Ni3Sn4 (space group C2/m), (111) surface orientation, [1-10] transport direction, no grain boundaries, purely diffuse surface scattering | r²SCAN + a Boltzmann size-effect model (remark: not checked against measurements; its bulk resistivity comes from a calculation that missed its lab check) | square-wire resistivity at 295 K (5 nm wide) 68.2 μΩ cm | square-wire resistivity at 295 K (10 nm wide) 43.0 μΩ cm | square-wire resistivity at 295 K (20 nm wide) 30.5 μΩ cm